Simulation summary

* ZrReS4, Nb substituting for Re in a sheet, 1 in 6: r2SCAN meta-GGA electron affinity 5.75 eV
* CdCl2-type CoCl2 (space group R-3m), sheet, 1 layer: HSE06 hybrid DFT electron affinity 4.02 eV
* (100) perovskite YGaO3 surface (space group Pnma, No. 62), thickness t = 8.3 Å: HISS electron affinity 2.73 eV
* Pb2SeTe (space group I41/amd), (001) surface, 9.4 Å film: DFT-LDA electron affinity 4.42 eV
* (110) TaO2 surface (space group I4_1/a, No. 88), thickness t = 6.8 Å: SG4 electron affinity 3.71 eV
* WMoS3Te (space group Pm, No. 6), two-dimensional crystal, 2-layer-thick film: TASK electron affinity 4.36 eV
* (110) MnCoO4 surface (space group Imma, No. 74), thickness t = 6.0 Å: r²SCAN+rVV10 electron affinity 6.35 eV
* (11-20) ZnTe surface (space group P6_422, No. 181), thickness t = 11.4 Å: DFT (PBEsol) electron affinity 4.31 eV [expt.: ZnTe (F-43m): electron affinity 3.5 eV (approximate value)]